TlGaSSe, sheet
functional: PBE+SOC
remark: doubtful
valence band maximum below the vacuum level: 6.61 eV

monoclinic ordered Sn₀.₅Ge₀.₅SSe in Pm, No. 6, uniaxial [001] strain of +2.4%, laterally clamped
functional: DFT (LDA)
remark: without LO-TO splitting
highest Γ-point phonon frequency: 325 1/cm

orthorhombic ordered Sn₀.₅Ge₀.₅ in Imm2, No. 44, -1% isotropic strain within the (010) plane
functional: DFT-r2SCAN
volume: 28.5 Å^3/atom

rhombohedral MgFeO₂ in R3̄m, No. 166, biaxially strained by +1.6% in the (0001) plane, cell otherwise fixed
functional: DFT-PBEsol
density of states within about 0.2 eV of the Fermi energy: 0.443 states/eV per atom
mean Fermi velocity ⟨vF⟩: 2.051 10⁵ m/s
DOS spin polarization near EF: -100 %
largest single-site spin moment (m_max): 3.488 μB
strain energy per atom: 5.257 meV per atom
average in-plane normal stress (+ tensile, − compressive): 6.059 GPa

tetragonal Fe₆Co₆PtNi in P4mm, No. 99, uniaxial strain ∥ [100]: +3%
functional: MACE-MPA-0 (machine-learned potential)
volume: 12.0 Å^3/atom

tetragonal Gd₂TiAlO₆ in P4/mmm, No. 123
functional: DFT-PBEsol
ρ_calc: 7.414 g/cc
mean NN distance: 2.029 angstrom
a-axis lattice constant: 5.345 angstrom
cell length c: 3.805 angstrom
average Gd-site bond length (12 nearest neighbors): 2.679 angstrom

Hf2S in P63/mmc, +1% biaxial strain in the (11-20) plane
functional: AM05
calculated band-gap energy: 0.00 eV

orthorhombic Co₂PtPd₃Ni₆ in Pmm2, No. 25
functional: DFT-PBE
density of states within about 0.4 eV of the Fermi energy: 1.430 states/eV per atom
DOS spin polarization near EF: -67.36 %
largest single-site spin moment (m_max): 1.935 μB